First-principles data

Zn3HgS4 [#31]; r2SCAN+rVV10; incompressibility 76 GPa
GaKGeSe4 [#82]; r2SCAN+rVV10; energy relative to competing phases 70 meV/atom